DFT results

With r²SCAN, we obtain for rock-salt sodium hydride (evaluated at temperature T = 300 K) a phonon thermal conductivity of 14 W m⁻¹ K⁻¹, a κ_lat without phonon-isotope scattering of 14 W m⁻¹ K⁻¹, a lattice thermal conductivity including grain-boundary scattering (100 nm grains) of 10 W m⁻¹ K⁻¹, a lattice thermal diffusivity of 7.1 mm²/s, a C_V per unit volume of 2.02 MJ/(m³ K) and a heat-capacity-weighted phonon–phonon linewidth in per cent of frequency of 4.0.
With r2SCAN with spin–orbit coupling, we obtain for Sb2Se3 (C2/m) (remark: The undoped crystal's own electrons and holes change the coefficient by 10 μV/K or more up to 10¹⁸ per cm³ at 600 K and up to 10¹⁹ at 900 K, and the second set's often at heavier doping and lower temperature too. Those values, of which some even have their sign reversed, hang on the gap, and on giving electrons and holes the same relaxation time. r2SCAN usually makes a gap too narrow. HSE06 gives these bands a gap of 0.75 eV) a largest principal value of the undoped σ/τ tensor at 300 K of 6.4e-05 ×10¹⁸ per Ω m s, a largest principal value of the undoped σ/τ tensor at 600 K of 0.051 ×10¹⁸ per Ω m s, a largest principal value of the undoped σ/τ tensor at 900 K of 0.72 ×10¹⁸ per Ω m s, an undoped σ/τ along the second-best conducting axis at 300 K of 6e-05 ×10¹⁸ per Ω m s, an undoped σ/τ along the second-best conducting axis at 600 K of 0.043 ×10¹⁸ per Ω m s and an undoped σ/τ along the second-best conducting axis at 900 K of 0.51 ×10¹⁸ per Ω m s.
With r2SCAN+U, we obtain for K2Ni(H2P2O7)2·2H2O (#2) (remark: without LO-TO splitting) an ω_max(Γ) of 3427 1/cm.
Calculations on electrons in strontium niobium oxynitride (SrNbO2N) (#46) with r2SCAN with spin–orbit coupling yield a thermoelectric power (TEP) at 300 K with doping of 1e+18 per cubic centimetre of -430 μV/K, a thermoelectric power (TEP) at 300 K with doping of 1e+19 per cubic centimetre of -238 μV/K, a thermoelectric power (TEP) at 300 K with doping of 1e+20 per cubic centimetre of -88 μV/K and a thermoelectric power (TEP) at 300 K with doping of 1e+21 per cubic centimetre of -54 μV/K.
Calculations on electrons in Ba3SrBi2O9 (#164) with r2SCAN with spin–orbit coupling (remark: The undoped crystal's own electrons and holes change the coefficient by 10 μV/K or more up to 10¹⁹ per cm³ at 900 K, and the second set's often at heavier doping and lower temperature too. Those values hang on the gap, and on giving electrons and holes the same relaxation time. r2SCAN usually makes a gap too narrow) yield a (S²σ/τ)_max at T = 300 K of 2.1 ×10¹⁰ W/(m K² s), a (S²σ/τ)_max at T = 600 K of 5.7 ×10¹⁰ W/(m K² s) and a (S²σ/τ)_max at T = 900 K of 10 ×10¹⁰ W/(m K² s).
Calculations on coffinite (uranium(IV) silicate) with r2SCAN+U yield a calculated electronic band gap of 1.68 eV.
With r²SCAN, we obtain for Ba3B6O11(OH)2 (#7) (remark: signs depend on the cell's orientation) an electronic EO coefficient r31^el of -0.19 pm/V, an electronic EO coefficient r53^el of -0.19 pm/V, an electronic EO coefficient r33^el of -0.21 pm/V, an electronic EO coefficient r42^el of 0.04 pm/V, an electronic EO coefficient r21^el of 0.10 pm/V and an electronic EO coefficient r11^el of 0.29 pm/V.
Calculations on K2AgF4 (Cmce) with PBEsol+U yield a wavenumber of the highest-lying longitudinal polar phonon of 448 1/cm.
Calculations on Ca2ScAlS5 (#36) with r²SCAN yield a ν of the strongest IR band of 239 1/cm, an integrated IR intensity (strongest peak) of 779 km/mol, an IR intensity summed over all modes of 4914 km/mol and a wavenumber of the highest-lying longitudinal polar phonon of 537 1/cm.
Calculations on NH4Gd(C2O4)2·H2O (P2/c) with r2SCAN+rVV10 yield an O a-axis RMS displacement at 298 K of 0.156 Å, a root mean square displacement (RMSD) of O along the crystallographic b axis at 298 K of 0.133 Å and a u_rms of O along c at 298 K of 0.154 Å.
Calculations on electrons in Cs2Cd(SeO3)2 (#166) with HSE06 with spin–orbit coupling yield a thermoelectric power (TEP) at 300 K with doping of 1e+18 per cubic centimetre of -462 μV/K, a thermoelectric power (TEP) at 300 K with doping of 1e+19 per cubic centimetre of -268 μV/K, a thermoelectric power (TEP) at 300 K with doping of 1e+20 per cubic centimetre of -103 μV/K and a thermoelectric power (TEP) at 300 K with doping of 1e+21 per cubic centimetre of -17 μV/K.
Calculations on the Zr 3d5/2 core level of ordered Hf0.875Zr0.125O2 (#119) with HSE yield a core-level binding energy referenced to the VBM of 178.01 eV.
Calculations on electrons in AgBiTe2 (R-3m) with r2SCAN with spin–orbit coupling (remark: The undoped crystal's own electrons and holes change the coefficient by 10 μV/K or more up to 10²⁰ per cm³ at 300 K, up to 10²⁰ at 600 K and up to 10²⁰ at 900 K, and the second set's often at heavier doping and lower temperature too. Those values, of which some even have their sign reversed, hang on the overlap, and on giving electrons and holes the same relaxation time. r2SCAN can close a real gap. HSE06 gives these bands a gap of 0.15 eV) yield a (S²σ/τ)_max at T = 300 K of 18 ×10¹⁰ W/(m K² s), a (S²σ/τ)_max at T = 600 K of 58 ×10¹⁰ W/(m K² s) and a (S²σ/τ)_max at T = 900 K of 100 ×10¹⁰ W/(m K² s).
With r2SCAN+U, we obtain for Sr2MnTaO6 (P21/c) a total magnetic moment per atom of 0.00 Bohr magnetons per atom.
With r²SCAN, we obtain for Ti6O (#162) a u_rms of Ti along c at 298 K of 0.069 Å, a √⟨u_⊥c²⟩ of Ti at 298 K of 0.073 Å, a u_rms of O along c at 298 K of 0.065 Å and a √⟨u_⊥c²⟩ of O at 298 K of 0.072 Å.
Calculations on holes in BaSc2(SeO3)4 (P-1) with HSE06 with spin–orbit coupling yield a (S²σ/τ)_max at T = 300 K of 7.6 ×10¹⁰ W/(m K² s), a (S²σ/τ)_max at T = 600 K of 13 ×10¹⁰ W/(m K² s) and a (S²σ/τ)_max at T = 900 K of 14 ×10¹⁰ W/(m K² s).
With r2SCAN+rVV10, we obtain for Pd2GeO6 (#12) a one-dimensional rms displacement of Pd atoms at 0 K of 0.030 Å, a one-dimensional rms displacement of Ge atoms at 0 K of 0.035 Å and a one-dimensional rms displacement of O atoms at 0 K of 0.050 Å.
With r²SCAN, we obtain for trigonal yttrium oxyfluoride (evaluated at temperature T = 300 K) a phonon thermal conductivity of 7.6 W m⁻¹ K⁻¹, a κ_lat without phonon-isotope scattering of 7.6 W m⁻¹ K⁻¹, a lattice thermal conductivity including grain-boundary scattering (100 nm grains) of 5.5 W m⁻¹ K⁻¹, a lattice thermal diffusivity of 2.9 mm²/s, a C_V per unit volume of 2.61 MJ/(m³ K) and a heat-capacity-weighted phonon–phonon linewidth in per cent of frequency of 2.6.
With r2SCAN with spin–orbit coupling, we obtain for electrons in Sr2MgSb2 (Cmc21) a thermoelectric power (TEP) at 300 K with doping of 1e+18 per cubic centimetre of -384 μV/K, a thermoelectric power (TEP) at 300 K with doping of 1e+19 per cubic centimetre of -195 μV/K and a thermoelectric power (TEP) at 300 K with doping of 1e+20 per cubic centimetre of -59 μV/K.
With r2SCAN with spin–orbit coupling, we obtain for electrons in cesium dodecaborate (Cs2B12H12) (#202) a thermoelectric power (TEP) at 900 K with doping of 1e+18 per cubic centimetre of -562 μV/K, a thermoelectric power (TEP) at 900 K with doping of 1e+19 per cubic centimetre of -364 μV/K and a thermoelectric power (TEP) at 900 K with doping of 1e+20 per cubic centimetre of -178 μV/K.
With r²SCAN, we obtain for CsCN5 (#14) an avg. on-site spring constant k of Cs of 28 N/m, an avg. on-site spring constant k of C of 801 N/m and an avg. on-site spring constant k of N of 570 N/m.
Calculations on AgPdO2 (P2/m) with r2SCAN with spin–orbit coupling (remark: The undoped crystal's own electrons and holes change the coefficient by 10 μV/K or more up to 10¹⁸ per cm³ at 300 K, up to 10²⁰ at 600 K and up to 10²¹ at 900 K, and the second set's often at heavier doping and lower temperature too. Those values, of which some even have their sign reversed, hang on the gap, and on giving electrons and holes the same relaxation time. r2SCAN usually makes a gap too narrow. HSE06 gives these bands a gap of 1.23 eV) yield an intrinsic carrier concentration n_i at T = 300 K of 5.6e+17 per cm³, an intrinsic carrier concentration n_i at T = 600 K of 1.9e+19 per cm³ and an intrinsic carrier concentration n_i at T = 900 K of 8e+19 per cm³.
With HSE06 with spin–orbit coupling, we obtain for electrons in BaAgScS3 (#11) a (S²σ/τ)_max at T = 300 K of 4.6 ×10¹⁰ W/(m K² s), a (S²σ/τ)_max at T = 600 K of 12 ×10¹⁰ W/(m K² s) and a (S²σ/τ)_max at T = 900 K of 18 ×10¹⁰ W/(m K² s).
Calculations on holes in ST12 germanium with HSE06 with spin–orbit coupling yield a (S²σ/τ)_max at T = 300 K of 22 ×10¹⁰ W/(m K² s), a (S²σ/τ)_max at T = 600 K of 56 ×10¹⁰ W/(m K² s) and a (S²σ/τ)_max at T = 900 K of 88 ×10¹⁰ W/(m K² s).
With r²SCAN, we obtain for In2Ga3P3S3 (#25) a c_v at 298 K of 0.389 kJ/(kg K).
With r²SCAN, we obtain for MgCr5S8 (#119) (evaluated at temperature T = 300 K) a frequency at which the normalised accumulated lattice thermal conductivity for 100 nm crystallites reaches 50% of 80 1/cm and a frequency at which the normalised accumulated lattice thermal conductivity for 100 nm crystallites reaches 90% of 197 1/cm.
Calculations on V2O5 (P-1) with r²SCAN yield an electron Fröhlich coupling constant of 4.47, a polaron binding energy for electrons of 303 meV, a polaronic electron mass of 8.9 mₑ, an α_h of 5.87 and a mean polar LO phonon energy of 65 meV.
Calculations on Bi2ZnTiO6 (Amm2) with r²SCAN (remark: has imaginary modes) yield a wavenumber of the most imaginary phonon mode of -98 1/cm, a highest phonon frequency ω_max of 788 1/cm and a highest LO phonon frequency at Γ of 723 1/cm.
Calculations on electrons in lithium hydrogen tartrate (C4H5LiO6) (#4) with r2SCAN with spin–orbit coupling (remark: The electrons are so heavy that they may hop rather than move in bands, which the calculation assumes) yield a (S²σ/τ)_max at T = 300 K of 18 ×10¹⁰ W/(m K² s), a (S²σ/τ)_max at T = 600 K of 18 ×10¹⁰ W/(m K² s) and a (S²σ/τ)_max at T = 900 K of 14 ×10¹⁰ W/(m K² s).
Calculations on Ca5(BO3)3F (#8) with r²SCAN (remark: has imaginary modes) yield a wavenumber of the most imaginary phonon mode of -26 1/cm, a highest phonon frequency ω_max of 1372 1/cm and a highest LO phonon frequency at Γ of 1371 1/cm.
With r2SCAN with spin–orbit coupling, we obtain for electrons in strontium bismuth tantalate (SrBi2Ta2O9) (#41) a thermoelectric power (TEP) at 600 K with doping of 1e+18 per cubic centimetre of -562 μV/K, a thermoelectric power (TEP) at 600 K with doping of 1e+19 per cubic centimetre of -365 μV/K, a thermoelectric power (TEP) at 600 K with doping of 1e+20 per cubic centimetre of -184 μV/K and a thermoelectric power (TEP) at 600 K with doping of 1e+21 per cubic centimetre of -65 μV/K.
With r²SCAN, we obtain for Ca3Lu4O9 (#146) a largest linear electro-optic coefficient of 1.99 pm/V, a largest EO figure of merit n³r of 14.1 pm/V and a highest n³r normalized by the relative permittivity in the field direction of 0.98 pm/V.